First-principles data

formula	system	functional	remark	energy of the transition state with respect to the separated reactants [eV]	activation barrier from the adsorbed state [eV]	change in transition-state energy on inhibition, inhibited minus uninhibited, most favourable site on each surface [eV]	energy of the adsorbed products relative to the separated reactants [eV]	E(separated products) − E(separated reactants) [eV]
amorphous Si3N4 with surface densities of 4.3 NH2 and 4.3 NH per nm²	reaction N-H* + HfI4 → N-HfI3* + HI at a full inhibitor layer of acetic acid (bound by AcOH + NH2* → C2H3O2* + NH3; 4.3 per nm²), supercell area of 1.16 nm²	ωB97M-V//r²SCAN+rVV10	not checked against measurements; its edge-sharing tetrahedra may be unusually reactive; one patch of a glass that a learned potential made; the slab has a lower form	0.00	1.70	1.53	-0.48	-0.46